Simulation summary

gas-phase reaction Ti(vinyl)(NMe2)3 → Ti(NMe2)3 + vinyl
functional: a collision-limit estimate on ωB97M(2)//PBE0-D3(BJ)
remark: not checked against measurements
log10 of an upper bound on the high-pressure rate constant in s⁻¹ (200 °C): -16.6
log10 of an upper bound on the high-pressure rate constant in s⁻¹ (300 °C): -10.4
log10 of an upper bound on the high-pressure rate constant in s⁻¹ (400 °C): -6.1